crystal  space group  system  theory  result
(1 0 0) AlZnLa surface  Imm2, No. 44  6.9-Å-thick slab  WC  calculated E_g 0.0 eV
WRh5  Amm2  (010) surface, 4.1 Å film  r2SCAN  ⟨d_NN⟩ 2.532 Å; separation of the film's two opposite outermost atomic planes 2.655 Å; minimum interatomic distance 2.433 Å